- clean Cu(111), inhibitor layer of phenol (bound by phenol → C6H5O* + ½ H2), simulation cell cross-section 1.48 nm²: rev-vdW-DF2//r²SCAN+rVV10 (remark: r2SCAN+rVV10 missed its lab check on layers' densities and losses) reaction energy per molecule for raising the grafting density from 0 to 0.7 nm⁻² -0.28 eV, reaction energy per molecule for raising the grafting density from 0.7 to 1.3 nm⁻² -0.39 eV, reaction energy per molecule for raising the grafting density from 1.3 to 2 nm⁻² -0.36 eV, reaction energy per molecule for raising the grafting density from 2 to 2.7 nm⁻² -0.35 eV, reaction energy per molecule for raising the grafting density from 2.7 to 3.4 nm⁻² -0.65 eV, reaction energy per molecule for raising the grafting density from 3.4 to 4 nm⁻² -0.18 eV
- bare (101) surface of anatase TiO<sub>2</sub>, ordered monolayer of the phosphonic acid C8H19O3P (R-PO(OH)2 → RPO3H* + H*, R = octyl, H* on a surface anion): r²SCAN+rVV10 on rev-vdW-DF2 geometries (remark: not checked against measurements; a small difference, which magnifies errors; at one density or more, protons moved, so the layer isn't quite the equation's product) ΔE<sub>rxn</sub> per additional molecule for a coverage change from 3.45 to 5.17 nm⁻² (exothermic if negative) -2.1 eV
- non-crystalline Si<sub>3</sub>N<sub>4</sub> with 4.3 surface NH<sub>2</sub> and 4.3 surface NH per square nanometer, inhibitor layer of 1,2-ethanedithiol (bound by ethanedithiol + NH2* → C2H5S2* + NH3), simulation cell cross-section 1.16 nm²: ωB97M-V//r²SCAN+rVV10 (remark: r2SCAN+rVV10 missed its lab check on layers' densities and losses; one patch of a glass that a learned potential made; the slab has a lower form; this layer may not form) reaction energy per molecule for raising the grafting density from 0 to 0.9 nm⁻² -0.49 eV, reaction energy per molecule for raising the grafting density from 0.9 to 1.7 nm⁻² -0.40 eV, reaction energy per molecule for raising the grafting density from 1.7 to 2.6 nm⁻² -0.46 eV, reaction energy per molecule for raising the grafting density from 2.6 to 3.4 nm⁻² 0.01 eV, reaction energy per molecule for raising the grafting density from 3.4 to 4.3 nm⁻² 0.26 eV
- amorphous SiO2 with 4.1 OH per nm², inhibitor layer of trimethoxy(propyl)silane (bound by Si(nPr)(OMe)3 + H* → SiC5H13O2* + CH4O), 1.45 nm² cell: optB88-vdW//r²SCAN+rVV10 (remark: r2SCAN+rVV10 missed its lab check on layers' densities and losses; one patch of a glass that a learned potential made; the slab has a lower form; this layer may not form) reaction energy per molecule for raising the grafting density from 0 to 0.7 nm⁻² -1.12 eV, reaction energy per molecule for raising the grafting density from 0.7 to 1.4 nm⁻² -0.97 eV, reaction energy per molecule for raising the grafting density from 1.4 to 2.1 nm⁻² -0.70 eV, reaction energy per molecule for raising the grafting density from 2.1 to 2.8 nm⁻² -0.71 eV, reaction energy per molecule for raising the grafting density from 2.8 to 3.4 nm⁻² 1.08 eV
- clean Mo(110), inhibitor layer of pinacolborane (bound by HBpin → BC6H12O2* + ½ H2), simulation cell cross-section 1.54 nm²: rev-vdW-DF2//r²SCAN+rVV10 (remark: r2SCAN+rVV10 missed its lab check on layers' densities and losses; its electronic state is in doubt; this form may be reached only by further steps) reaction energy per molecule for raising the grafting density from 2.6 to 3.3 nm⁻² 4.12 eV
- bare monoclinic HfO2(-111), ordered monolayer of the phosphonic acid C12H11O3P (R-PO(OH)2 → RPO3H* + H*, R = biphenyl-4-yl, H* on a surface anion): BEEF-vdW on rev-vdW-DF2 geometries (remark: not checked against measurements; a small difference, which magnifies errors; at one density or more, a proton has passed between the heads, so the equation gives their average form) ΔE<sub>rxn</sub> per additional molecule for a coverage change from 2.29 to 4.58 nm⁻² (exothermic if negative) -0.9 eV
- bare wurtzite ZnO(10-10), ordered monolayer of the phosphonic acid C7H9O3P (R-PO(OH)2 → RPO3H* + H*, R = benzyl, H* on a surface anion): BEEF-vdW on rev-vdW-DF2 geometries (remark: not checked against measurements; a small difference, which magnifies errors; at one density or more, protons moved, so the layer isn't quite the equation's product) ΔE<sub>rxn</sub> per additional molecule for a coverage change from 2.39 to 2.98 nm⁻² (exothermic if negative) -2.7 eV, ΔE<sub>rxn</sub> per additional molecule for a coverage change from 2.98 to 3.98 nm⁻² (exothermic if negative) -1.2 eV
- bare W(110), ordered monolayer of the alcohol C4H10O (R-OH → RO* + ½ H2, R = butyl): BEEF-vdW on rev-vdW-DF2 geometries (remark: not checked against measurements; a small difference, which magnifies errors) ΔE<sub>rxn</sub> per additional molecule for a coverage change from 3.54 to 4.04 nm⁻² (exothermic if negative) -1.7 eV, ΔE<sub>rxn</sub> per additional molecule for a coverage change from 4.04 to 4.72 nm⁻² (exothermic if negative) -0.5 eV
- amorphous Al<sub>2</sub>O<sub>3</sub> with 7.2 OH/nm², inhibitor layer of ethanethiol (bound by EtSH + OH* → C2H5S* + H2O), simulation cell cross-section 1.11 nm²: HSE06-D3(BJ)//r²SCAN+rVV10 (remark: r2SCAN+rVV10 missed its lab check on layers' densities and losses; one patch of a glass that a learned potential made; the slab has a lower form) reaction energy per molecule for raising the grafting density from 0 to 0.9 nm⁻² 0.04 eV, reaction energy per molecule for raising the grafting density from 0.9 to 1.8 nm⁻² -0.02 eV, reaction energy per molecule for raising the grafting density from 1.8 to 2.7 nm⁻² -0.16 eV, reaction energy per molecule for raising the grafting density from 2.7 to 3.6 nm⁻² 0.07 eV
- OH-terminated disordered RuO<sub>2</sub> layer on Ru(0001) at 3.8 OH/nm², modelling native ruthenium oxide, inhibitor layer of acetic acid (bound by AcOH + OH* → C2H3O2* + H2O), simulation cell cross-section 1.57 nm²: r²SCAN+rVV10 (remark: this method missed its lab check on layers' densities and losses; one patch of a glass that a learned potential made; sensitive to the site) reaction energy per molecule for raising the grafting density from 0 to 0.6 nm⁻² -1.12 eV, reaction energy per molecule for raising the grafting density from 0.6 to 1.3 nm⁻² -0.46 eV, reaction energy per molecule for raising the grafting density from 3.2 to 3.8 nm⁻² -0.12 eV
- clean Ru(0001), inhibitor layer of acetic acid (bound by AcOH → C2H3O2* + ½ H2), simulation cell cross-section 1.57 nm²: rev-vdW-DF2//r²SCAN+rVV10 (remark: r2SCAN+rVV10 missed its lab check on layers' densities and losses; its electronic state is in doubt) reaction energy per molecule for raising the grafting density from 7.6 to 8.3 nm⁻² 0.67 eV
- amorphous MoO<sub>3</sub> with an OH density of 4.1 nm⁻², as a model of native Mo oxide, inhibitor layer of butanal (bound by butanal → C4H8O*), simulation cell cross-section 1.46 nm²: rev-vdW-DF2//r²SCAN+rVV10 (remark: r2SCAN+rVV10 missed its lab check on layers' densities and losses; one patch of a glass that a learned potential made; some protons have moved; this layer may not form) reaction energy per molecule for raising the grafting density from 4.1 to 4.8 nm⁻² -0.46 eV, reaction energy per molecule for raising the grafting density from 4.8 to 5.5 nm⁻² 0.32 eV